Calculated properties

PdNiNb (space group Pmmm), superlattice period 1 + 1 | MS-PBEl | reflectance at 589 nm: 55.92 % | refractive index at 589 nm: 4.138 | extinction coefficient at 589 nm: 3.340 | refractive index at 193 nm: 1.139 | extinction coefficient at 193 nm: 2.436
InCr$_4$ (space group I4/m) | GGA-PBEsol (remark: not the ground state; doubtful) | reflectance at 589 nm: 64.28 % | refractive index at 589 nm: 4.579 | refractive index at 193 nm: 1.566 | extinction coefficient at 193 nm: 2.262
RuFeSi$_4$ (space group Pmma), superlattice period 2 + 2 | SCAN | reflectance at 589 nm: 41.02 % | refractive index at 589 nm: 3.917 | extinction coefficient at 589 nm: 1.546 | refractive index at 193 nm: 2.752 | extinction coefficient at 193 nm: 2.815
Ag$_4$CaBa (space group Pmmm), superlattice period 1 + 1 | AM05 | reflectance at 589 nm: 64.72 % | refractive index at 589 nm: 1.419 | extinction coefficient at 589 nm: 3.200 | refractive index at 193 nm: 0.983 | extinction coefficient at 193 nm: 1.306
Nb2SiC (space group P63/mmc) | r²SCAN | reflectance at 589 nm: 60.79 % | refractive index at 589 nm: 3.562 | refractive index at 193 nm: 2.176 | extinction coefficient at 193 nm: 2.555
PdV$_5$ (space group P4/mmm) | AM05 | reflectance at 589 nm: 60.38 % | refractive index at 589 nm: 3.234 | extinction coefficient at 589 nm: 3.837 | refractive index at 193 nm: 0.931 | extinction coefficient at 193 nm: 2.401
Cu₄Ge₂TeSSe₄ (space group Cm), superlattice period 2 + 2 | GGA-PBEsol | reflectance at 589 nm: 35.15 % | refractive index at 589 nm: 3.247 | extinction coefficient at 589 nm: 1.411 | refractive index at 193 nm: 2.108 | extinction coefficient at 193 nm: 2.002
SnIr$_2$Ge (space group P$\bar{3}$m1), superlattice period 2 + 2 | r²SCAN | reflectance at 589 nm: 62.68 % | refractive index at 589 nm: 2.112 | extinction coefficient at 589 nm: 3.599 | refractive index at 193 nm: 1.888 | extinction coefficient at 193 nm: 2.682